Calculated properties

When CrTi2VC4 (C2/m, #12) is calculated with MACE-MPA-0 (machine-learned potential), the E_form is -0.6 eV/atom.
We ran PBEsol on Ta4Co7Ag (C2/m, #12) and found that its E_form is -0.1 eV/atom.
We ran MACE-MPA-0+D3(BJ) (machine-learned potential) on InGa2Al2N5 (R3m, #160) and found that its E_form is -0.8 eV/atom.
We ran PBEsol on B2AsSb (P3m1, #156) and found that its E_form is 0.2 eV/atom.
When Mo3CrN4 (P-6m2, #187) (P3m1 configuration, 6% heteroatomic pairs) is calculated with PBEsol, the E_form is -0.6 eV/atom.
When GaAl5P3As3 (Cm, #8) is calculated with PET-MAD-S 1.6 (machine-learned potential), the E_form is -0.6 eV/atom.
We ran PBEsol on Pt3Cd (Pm-3m) and found that its E_form is -0.2 eV/atom.
We ran MACE-MPA-0 (machine-learned potential) on La2LuAl3O9 (Cmmm, #65) and found that its E_form is -3.4 eV/atom.